DFT results

1. Mg3CuNi2 [P-3m1]: PET-OMat-S (machine-learned potential) VRH shear modulus G 29.97 GPa, VRH Young's modulus 80.34 GPa, C11 152.4 GPa, C12 59.12 GPa, C13 40.29 GPa, C33 170.2 GPa
2. ZnLaSi [P-6m2], +2% biaxial strain in the (0001) plane: HSE06 D(E) averaged from about 0.2 eV below to about 0.2 eV above E_F 0.507 states/eV per atom, Fermi-surface average of v_F 4.631 10⁵ m/s, E_strained − E_unstrained 10.65 meV atom⁻¹, average in-plane stress (tensile positive) 3.679 GPa
3. Rb2Na2HgAs2 [R-3m]: PET-MAD-S 1.6 (machine-learned potential) lowest q = 0 optical phonon frequency ν_opt (minus sign if imaginary) 25.26 1/cm
4. Ti3C2N [P-3m1]: r2SCAN D_calc 5.072 g/cc, mean nearest-neighbour (NN) spacing 2.133 angstrom, a-axis lattice constant 3.036 angstrom, unit-cell parameter c 7.450 angstrom, average of the 6 shortest interatomic distances from the Ti site 2.148 angstrom
5. ordered GaP0.8Sb0.2 [R3m]: HISS+SOC calculated E_g 0.7 eV
6. Si2Al [P4/mmm], on the lattice of Ga2Al: WC (remark: doubtful) Fermi-surface average of v_F 10.94 10⁵ m/s
7. Fe7Mn [Fm-3m]: SevenNet-l3i5 (machine-learned potential) average volume per atom 11 Å^3/atom
8. MoAs [P-6m2], -1% uniaxial strain along [0001]: PBEsol room-temperature resistivity 13 μΩ cm
9. WTa3 [P4/mmm]: PET-OMAD-S (machine-learned potential) VRH shear modulus G 29.53 GPa, VRH Young's modulus 84.42 GPa, C11 240.9 GPa, C12 172.2 GPa, C13 183.0 GPa, C33 232.4 GPa
10. PH4Br [P4/nmm], +4.5% shear strain between [100] and [001]: DD-r²SCANH calculated direct gap E_g,dir 6.653 eV
11. Zn3Cu2IrZr3 [P-62m]: MACE-MPA-0 (machine-learned potential) (remark: without LO-TO splitting) ω_max(Γ) 185 1/cm
12. Cu7Te [Fm-3m]: r2SCAN ΔE_f 0.2 eV atom⁻¹
13. AlTi4C2S [P-6m2]: rSCAN average volume per atom 13 Å^3/atom
14. AlGa2N2As [P3m1]: HSE06 lowest q = 0 optical phonon frequency ν_opt (minus sign if imaginary) 74.70 1/cm
15. Al2In3Zr3 [P-62m]: r²SCAN+SOC average volume per atom 21 Å^3/atom
16. KLi2AsBr6 [R-3]: r2SCAN (remark: without LO-TO splitting) ω_max(Γ) 287 1/cm